Calculations on H interstitial close to the Si(111)/SiO2 interface (depth of 0.1 Å in amorphous SiO2 from interface 2, 2 Si neighbor(s) in charge state +1, 1 Si neighbor(s) in charge state -1) with DFT (r2SCAN) (remark: one site in one model; shallow levels aren't counted) yield a charge state of lowest formation energy with EF at the silicon valence band edge of 1 e and a stable charge state at the Si CBM of -1 e.